Within DFT-r2SCAN, orthorhombic Ca1 Mg5 (Cmmm, No. 65) is found to have a mean Bader basin volume (Ca) of 16.7 Å³ and a mean Bader basin volume (Mg) of 27.1 Å³. Within DFT-r2SCAN, cubic Ir1 Mg1 Nd4 (F-43m, No. 216) is found to have an interband ε2 (3 eV) of 12 and an interband ε2 (5 eV) of 4.5.